(001) NaBiO₂ surface in P2₁/m, #11, 19.4 Å thick
functional: r2SCAN
remark: doubtful: the cells may differ in a second way, such as a distortion that only some of them made, so their differences needn't come from the stated change
E_vac − E_CBM: 2.04 eV

BiSb₅Se₂Te₇ in Cm, #8, atomically thin sheet, 1 ML
functional: HSE06@PBE
remark: doubtful
E_vac − E_CBM: 4.29 eV